With HSE06 + transition-state theory with r²SCAN prefactors, we obtain for interstitial H in amorphous In-Ga-Zn oxide (In:Ga:Zn = 1:4:1) (174-atom sample no. 5) (remark: a learned potential made the glass; the activation energy is too high, to judge by measurements) a log₁₀ Dq (cm² s⁻¹), q = +1, at 100 °C of -20.2, a log₁₀ Dq (cm² s⁻¹), q = +1, at 200 °C of -16.1, a log₁₀ Dq (cm² s⁻¹), q = +1, at 300 °C of -13.5 and a log₁₀ Dq (cm² s⁻¹), q = +1, at 400 °C of -11.6.
Calculations on interstitial H in amorphous Ga2O3 (180-atom sample no. 3) with HSE06 + transition-state theory with r²SCAN prefactors (remark: a learned potential made the glass; the activation energy is too high, to judge by measurements) yield a log10 defect diffusivity (cm²/s), 100 °C, EF at conduction band minimum, trapping at q = -1 of -14.4, a log10 defect diffusivity (cm²/s), 200 °C, EF at conduction band minimum, trapping at q = -1 of -11.8, a log10 defect diffusivity (cm²/s), 300 °C, EF at conduction band minimum, trapping at q = -1 of -10.2 and a log10 defect diffusivity (cm²/s), 400 °C, EF at conduction band minimum, trapping at q = -1 of -9.1.
With DD-PBE0 + transition-state theory with r²SCAN prefactors, we obtain for interstitial H in amorphous In-Ga oxide (In:Ga = 1:5) (180-atom sample no. 2) (remark: a learned potential made the glass; the activation energy is too high, to judge by measurements) a log10 defect diffusivity (cm²/s), 200 °C, EF at conduction band minimum, trapping at q = -1 of -22.6, a log10 defect diffusivity (cm²/s), 300 °C, EF at conduction band minimum, trapping at q = -1 of -18.9 and a log10 defect diffusivity (cm²/s), 400 °C, EF at conduction band minimum, trapping at q = -1 of -16.3.
Calculations on O-site vacancy in amorphous quaternary In–Ga–Zn–O, In:Ga:Zn = 2:3:1 (174-atom supercell, sample 8) with HSE06 (relaxed in HSE06) + transition-state theory with r²SCAN prefactors (remark: a learned potential made the glass; not checked against measurements; corrected for the glass's own relaxation) yield a log₁₀ Dq (cm² s⁻¹), q = +2, at 100 °C of -16.3, a log₁₀ Dq (cm² s⁻¹), q = +2, at 200 °C of -13.3, a log₁₀ Dq (cm² s⁻¹), q = +2, at 300 °C of -11.3 and a log₁₀ Dq (cm² s⁻¹), q = +2, at 400 °C of -10.0.
Calculations on interstitial H in amorphous In-Ga-Zn oxide (In:Ga:Zn = 2:1:1) (mean over samples) with DD-PBE0 + transition-state theory with r²SCAN prefactors (remark: a learned potential made the glass; the activation energy is too high, to judge by measurements) yield a log10 defect diffusivity (cm²/s), 100 °C, EF at conduction band minimum, trapping at q = -1 of -18.3 and a log10 defect diffusivity (cm²/s), 200 °C, EF at conduction band minimum, trapping at q = -1 of -14.7.
With r²SCAN + transition-state theory, we obtain for oxygen vacancy in amorphous In2O3 (mean over samples) (remark: a learned potential made the glass; not checked against measurements; some of HISS's saddles weren't converged) a log₁₀ Dq (cm² s⁻¹), q = +2, at 100 °C of -16.5.
Calculations on interstitial H in a-InGaZnO4 at a reduced density of 5.24 g/cm³ (168-atom supercell, sample 8) with HSE06 (relaxed in HSE06) + transition-state theory with r²SCAN prefactors (remark: a learned potential made the glass; the activation energy is too high, to judge by measurements) yield a log₁₀ Dq (cm² s⁻¹), q = +1, at 100 °C of -19.4, a log₁₀ Dq (cm² s⁻¹), q = +1, at 200 °C of -15.8, a log₁₀ Dq (cm² s⁻¹), q = +1, at 300 °C of -13.5 and a log₁₀ Dq (cm² s⁻¹), q = +1, at 400 °C of -11.9.
With r²SCAN + transition-state theory, we obtain for an O vacancy in amorphous In-Zn oxide (In:Zn = 1:1) (162-atom sample no. 4) (remark: a learned potential made the glass; not checked against measurements) a log10 defect diffusivity (cm²/s), 200 °C, EF at conduction band minimum, trapping at q = 0 of -15.3 and a log10 defect diffusivity (cm²/s), 300 °C, EF at conduction band minimum, trapping at q = 0 of -12.8.
Calculations on H_i defect in amorphous In-Al-Zn oxide, cation ratio In:Al:Zn = 3:1:2 (154-atom supercell, sample 5) with HSE06 (relaxed in HSE06) + transition-state theory with r²SCAN prefactors (remark: a learned potential made the glass; the activation energy is too high, to judge by measurements on In-Ga-Zn oxides) yield a log₁₀ Dq (cm² s⁻¹), q = +1, at 100 °C of -17.6, a log₁₀ Dq (cm² s⁻¹), q = +1, at 200 °C of -14.3, a log₁₀ Dq (cm² s⁻¹), q = +1, at 300 °C of -12.1 and a log₁₀ Dq (cm² s⁻¹), q = +1, at 400 °C of -10.6.
With DD-PBE0 + transition-state theory with r²SCAN prefactors, we obtain for H_i defect in amorphous In-Sn-Zn oxide, cation ratio In:Sn:Zn = 4:1:1 (mean over samples) (remark: a learned potential made the glass; the activation energy is too high, to judge by measurements on In-Ga-Zn oxides) a log₁₀ Dq (cm² s⁻¹), q = +1, at 100 °C of -17.6, a log₁₀ Dq (cm² s⁻¹), q = +1, at 200 °C of -14.1, a log₁₀ Dq (cm² s⁻¹), q = +1, at 300 °C of -11.8 and a log₁₀ Dq (cm² s⁻¹), q = +1, at 400 °C of -10.3.
Calculations on H_i defect in amorphous In-Ga-Zn oxide, cation ratio In:Ga:Zn = 4:1:1 (174-atom supercell, sample 7) with HSE06 + transition-state theory with r²SCAN prefactors (remark: a learned potential made the glass; the activation energy is too high, to judge by measurements; corrected for the glass's own relaxation) yield a log₁₀ Dq (cm² s⁻¹), q = +1, at 100 °C of -14.0, a log₁₀ Dq (cm² s⁻¹), q = +1, at 200 °C of -11.5, a log₁₀ Dq (cm² s⁻¹), q = +1, at 300 °C of -9.8 and a log₁₀ Dq (cm² s⁻¹), q = +1, at 400 °C of -8.7.
With HSE06 (relaxed in HSE06) + transition-state theory with r²SCAN prefactors, we obtain for interstitial H in amorphous In-W oxide (In:W = 14:1) (mean over samples) (remark: a learned potential made the glass; the activation energy is too high, to judge by measurements on In-Ga-Zn oxides) a log10 defect diffusivity (cm²/s), 100 °C, EF at conduction band minimum, trapping at q = -1 of -18.1, a log10 defect diffusivity (cm²/s), 200 °C, EF at conduction band minimum, trapping at q = -1 of -14.7, a log10 defect diffusivity (cm²/s), 300 °C, EF at conduction band minimum, trapping at q = -1 of -12.4 and a log10 defect diffusivity (cm²/s), 400 °C, EF at conduction band minimum, trapping at q = -1 of -10.8.